We ran r2SCAN on tetragonal HfSe4Sn in P4_122 and found that its total magnetic moment per atom is 0.00 μB per atom.

When hexagonal Ge3Nb2Zr3 in P6_3/mcm is calculated with r2SCAN, the total magnetic moment per atom is 0.00 μB per atom.

We ran PBEsol on cubic ordered BaHf0.5Zr0.5O3 in Fm-3m and found that its total magnetic moment per atom is 0.00 μB per atom.

We ran r2SCAN on cubic CoFe2Ni in Fm-3m and found that its total magnetic moment per atom is 2.21 μB per atom.

We ran r2SCAN on B2 CoGa and found that its total magnetic moment per atom is 0.00 μB per atom.

When tetragonal B4Ca in P4/mbm is calculated with r2SCAN, the total magnetic moment per atom is 0.00 μB per atom.

When tetragonal ILa4Se4 in I4/m is calculated with r2SCAN+rVV10, the total magnetic moment per atom is 0.00 μB per atom.

We ran r2SCAN on Ga6As4O15 in P-1 and found that its total magnetic moment per atom is 0.00 μB per atom.

When trigonal PbPoSn2Te2 in P3m1 is calculated with r2SCAN+rVV10, the total magnetic moment per atom is 0.00 μB per atom.

We ran HSE06 on orthorhombic GaNbO8W2Zn in Cmc2_1 and found that its total magnetic moment per atom is 0.00 μB per atom.

We ran vdW-DF-cx on triclinic ReS2Se2Tc in P-1 and found that its total magnetic moment per atom is 0.00 μB per atom.

When tetragonal O6Rh2V in P4_2/mnm is calculated with r2SCAN (remark: the magnetic order is undecided), the total magnetic moment per atom is 0.09 μB per atom.